Calculations on the reaction MoO2Cl2 → MoO2Cl* + Cl* at a full inhibitor layer of butanethiol (bound by BuSH → C4H9S* + ½ H2; 6.5 per nm²) on bare NiAl(110) (0.92 nm² cell, gas at 10 Pa) with transition-state theory on optB88-vdW//r²SCAN+rVV10 (remark: not checked against measurements; a product has no bond to the surface, and might desorb; an inhibitor lifts off the surface, over an unknown barrier; from a constrained structure, not a true saddle; includes a rearrangement of the surface; the inhibitors move aside, over an unknown barrier; the top may be a constrained point on the way into the layer; with estimated vibrations) yield a log10(k_rev/s⁻¹) at 400 °C of 2.0. With transition-state theory on r²SCAN+rVV10, we obtain for the reaction C4H11OSi* → CH2* + C3H9OSi* at a full inhibitor layer of methoxytrimethylsilane (bound by SiMe3(OMe) → SiC4H11O* + ½ H2; 2.5 per nm²) on clean ruthenium (0001) surface (1.57 nm² of surface per supercell) (remark: this method missed its lab check on layers' densities and losses; an unconfirmed saddle; some of the layer's molecules broke further as it was packed; the products may lie far above their lowest places; with estimated vibrations) a log10(k_rev/s⁻¹) at 250 °C of 5.2. With transition-state theory on r²SCAN+rVV10, we obtain for the reaction O-H* + Hf(OiPr)4 → O-Hf(OiPr)3* + iPrOH (Hf(OiPr)4 = tetraisopropoxohafnium) at a full inhibitor layer of (dimethylamino)trimethylsilane (bound by SiMe3(NMe2) + H* → SiC3H9* + C2H7N; 2.5 per nm²) on amorphous HfO2 with 6.7 OH per nm² (1.19 nm² cell, gas at 10 Pa) (remark: not checked against measurements; a surface atom is drawn up, over an unknown barrier; from a constrained structure, not a true saddle; one patch of a glass that a learned potential made; the top may be a constrained point on the way into the layer; with estimated vibrations) a log10(k_rev/s⁻¹) at 250 °C of 9.8 and a log10 of the reaction probability at 250 °C of -11.2. With transition-state theory on rev-vdW-DF2//r²SCAN+rVV10, we obtain for the reaction MoF6 → MoF4* + F* + F* at a full inhibitor layer of butanal (bound by butanal → C4H7O* + ½ H2; 5.9 per nm²) on clean molybdenum (110) surface (1.54 nm² supercell, gas pressure 10 Pa) (remark: not checked against measurements; each molecule is taken to wait as the bound ion; from a constrained structure, not a true saddle; the inhibitors move aside, over an unknown barrier; the top may be a constrained point on the way into the layer; with estimated vibrations) a log10(k_rev/s⁻¹) at 400 °C of -6.9 and a log10 of the reaction probability at 400 °C of -9.5.